First-principles data

Calculations on a surface Co atom (bonded to 9 Co, and to O of the adsorbate; 0.1 Å above the adsorbate-free surface's top heavy atom; one of 6 alike) beside reacted O2 (split into 2 × O (on Co)) on pristine cobalt (0001) substrate (adsorbed at an areal density of 1.19/nm²) with r²SCAN ΔSCF on r²SCAN+rVV10 geometries (remark: its calibration, in a metal, may not carry over; other products may be lower; about the mean of a spin-split line) yield a binding energy of the Co 2p3/2 photoemission line (zero at the Fermi level, calibrated using one measured line) of 778.45 eV.